| Crystal | Symmetry | System | Theory | Mean nearest-neighbour (NN) spacing [angstrom] | Minimum distance from O to its nearest neighbors [angstrom] | Longest O–neighbour distance in the first coordination sphere [angstrom] |
|---|---|---|---|---|---|---|
| PbSrTa2O6 | P4/mmm | +1.5% biaxial strain in the (110) plane, other dimensions held | r2SCAN | 2.201 | 2.033 | 2.083 |